formula & symmetry & system & method & remark & result \\
\hline
Ga4Al2P3As3 & P-4m2 & +4.5% uniaxial strain along [100], other dimensions held & GGA-PBEsol & - & calculated VBM–CBM gap 0.85 eV \\
Ca2InSbO6 & C2/m & -1.6% biaxial strain in the (100) plane & GGA-PBEsol & without LO-TO splitting & highest Γ-point phonon frequency 745 cm^-1 \\